Simulation summary

- clean Ru(0001), surface Ru atom (bonded to H and 9 Ru; level with the adsorbate-free surface's top heavy atom; one of 2 alike) beside reacted SiHMe3 (split into C3H9Si (on Ru) and H (on Ru)), coverage 0.99 per nm²: PBEsol ΔSCF on r²SCAN+rVV10 geometries (remark: its lab check passed, but had no case like this; other products may be lower) Ru 3d5/2 core-level binding energy relative to E_F (calibrated against one experimental peak) 279.71 eV, Ru 3d5/2 chemical shift referenced to the substrate's own Ru 3d5/2 line -0.29 eV